First-principles data

r2SCAN run on Ti5Sn (space group P-62m) finished: density = 5.55 g/cm³, E_coh per atom = 4.60 eV/atom, density of states at the Fermi energy = 1.00 per eV per atom
r2SCAN run on orthorhombic ytterbium manganese silicide YbMnSi (space group Pnma) finished: density = 7.41 g/cm³, ΔE vs. competing phases = -40 meV/atom, E_coh per atom = 3.87 eV/atom, density of states at the Fermi energy = 0.71 per eV per atom
r2SCAN run on hexagonal strontium molybdenum nitride SrMoN2 (space group P6_3/mmc) finished: density = 7.13 g/cm³, E_coh per atom = 5.03 eV/atom, density of states at the Fermi energy = 0.02 per eV per atom
r²SCAN+rVV10 run on LaPtTe (space group Pnma) finished: density = 9.79 g/cm³, E_coh per atom = 5.50 eV/atom, density of states at the Fermi energy = 0.785 per eV per atom
r2SCAN run on ScReZn (space group Cmcm) finished: density = 9.85 g/cm³, ΔE vs. competing phases = 101 meV/atom, E_coh per atom = 4.64 eV/atom, density of states at the Fermi energy = 0.55 per eV per atom
r2SCAN run on trigonal ordered Ba1.5Ca0.5SiO4 (space group P-3m1) finished: density = 4.95 g/cm³, ΔE vs. competing phases = -9 meV/atom, E_coh per atom = 6.16 eV/atom
r²SCAN+rVV10 run on Ca2Bi2TeCl5 (space group R3m) finished: density = 4.44 g/cm³, E_coh per atom = 3.73 eV/atom
PBE run on Cr5CoB4 (space group P4/m), no spin finished: density = 6.81 g/cm³, E_coh per atom = 5.48 eV/atom, density of states at the Fermi energy = 0.93 per eV per atom
r2SCAN run on tetragonal lanthanum copper arsenide LaCuAs2 (space group P4/nmm) finished: density = 7.00 g/cm³, ΔE vs. competing phases = 6 meV/atom, E_coh per atom = 4.38 eV/atom, density of states at the Fermi energy = 0.23 per eV per atom
PBE run on rhombohedral Mn-Fe-Be compound Mn2FeBe3 (space group R-3m) finished: density = 5.61 g/cm³, ΔE vs. competing phases = 56 meV/atom, E_coh per atom = 4.13 eV/atom, density of states at the Fermi energy = 0.67 per eV per atom
r²SCAN+rVV10 run on RbOsTaO6 (space group Imma) finished: density = 6.78 g/cm³, ΔE vs. competing phases = 23 meV/atom, E_coh per atom = 5.98 eV/atom, density of states at the Fermi energy = 0.45 per eV per atom
r2SCAN run on tetragonal GdHO2 finished: density = 7.16 g/cm³, ΔE vs. competing phases = -31 meV/atom, E_coh per atom = 5.80 eV/atom
r2SCAN run on tetragonal barium palladium germanide BaPdGe3 (space group I4mm) finished: density = 7.03 g/cm³, ΔE vs. competing phases = -39 meV/atom, E_coh per atom = 4.14 eV/atom, density of states at the Fermi energy = 0.35 per eV per atom
PBE run on AlB2Fe2 MAB phase finished: density = 5.81 g/cm³, ΔE vs. competing phases = -34 meV/atom, E_coh per atom = 5.55 eV/atom, density of states at the Fermi energy = 0.37 per eV per atom
r2SCAN run on tetragonal Ba2CuGaMn2P4 (space group P-4m2) finished: density = 5.11 g/cm³, ΔE vs. competing phases = 23 meV/atom, E_coh per atom = 3.96 eV/atom, density of states at the Fermi energy = 0.05 per eV per atom
r2SCAN run on tetragonal gadolinium molybdenum germanide GdMoGe (space group P4/nmm) finished: density = 8.89 g/cm³, ΔE vs. competing phases = 86 meV/atom, E_coh per atom = 5.03 eV/atom, density of states at the Fermi energy = 0.52 per eV per atom
r2SCAN run on tetragonal lithium thallium fluoride LiTlF4 (space group I4_1/a) finished: density = 6.75 g/cm³, ΔE vs. competing phases = -34 meV/atom, E_coh per atom = 3.60 eV/atom
r²SCAN+D4 run on tetragonal BiCdIO2 (space group I4mm) finished: density = 7.77 g/cm³
PBE run on cubic Cs2F6FeNa finished: density = 4.34 g/cm³, ΔE vs. competing phases = -17 meV/atom, E_coh per atom = 4.05 eV/atom
r²SCAN+rVV10 run on orthorhombic ordered InTe0.5S0.5 (space group Pmmn) finished: density = 5.10 g/cm³, ΔE vs. competing phases = 32 meV/atom, E_coh per atom = 3.26 eV/atom
r²SCAN+rVV10 run on trigonal rubidium silver bismuth iodide Rb2AgBiI6 (space group P-3m1) finished: density = 4.96 g/cm³, ΔE vs. competing phases = 33 meV/atom, E_coh per atom = 2.54 eV/atom
PBE run on tetragonal titanium iron telluride Ti5FeTe2 (space group I4/mcm) finished: density = 6.52 g/cm³, ΔE vs. competing phases = 72 meV/atom, E_coh per atom = 4.94 eV/atom, density of states at the Fermi energy = 1.18 per eV per atom
PBE run on tetragonal Cl2Pt2S (space group I-4m2), spin-restricted finished: density = 6.76 g/cm³, E_coh per atom = 3.88 eV/atom
r2SCAN run on trigonal yttrium nickel oxide YNi2O6 (space group P-31m) finished: density = 5.15 g/cm³, ΔE vs. competing phases = 103 meV/atom, E_coh per atom = 4.99 eV/atom, density of states at the Fermi energy = 0.64 per eV per atom
PBE run on tetragonal rubidium magnesium fluoride Rb3Mg2F7 (space group I4/mmm) finished: density = 3.82 g/cm³, ΔE vs. competing phases = 1 meV/atom, E_coh per atom = 4.27 eV/atom
r2SCAN run on tetragonal cesium zirconium nitride CsZr2N3 (space group I4/mmm) finished: density = 5.98 g/cm³, ΔE vs. competing phases = 22 meV/atom
r2SCAN run on V3Sn2Se2 (space group C2) finished: density = 6.62 g/cm³, ΔE vs. competing phases = 237 meV/atom, E_coh per atom = 4.06 eV/atom
r²SCAN+rVV10 run on orthorhombic Li2MgSe4Si (space group Pmn2_1) finished: density = 3.41 g/cm³, ΔE vs. competing phases = 4 meV/atom, E_coh per atom = 3.71 eV/atom
r2SCAN run on orthorhombic sodium vanadium oxide Na3V4O8 (space group Pmm2) finished: density = 4.05 g/cm³, ΔE vs. competing phases = 33 meV/atom, E_coh per atom = 5.42 eV/atom, density of states at the Fermi energy = 0.16 per eV per atom
r2SCAN run on orthorhombic Ca-Au compound CaAu2 (space group Fddd), spin-restricted finished: density = 11.19 g/cm³, E_coh per atom = 3.63 eV/atom, density of states at the Fermi energy = 0.27 per eV per atom
r2SCAN run on B2 AgZn finished: density = 9.29 g/cm³, E_coh per atom = 2.20 eV/atom, density of states at the Fermi energy = 0.23 per eV per atom
r²SCAN+rVV10 run on orthorhombic sodium palladium arsenide Na2PdAs2 (space group Cmcm) finished: density = 4.50 g/cm³, ΔE vs. competing phases = -24 meV/atom, E_coh per atom = 3.07 eV/atom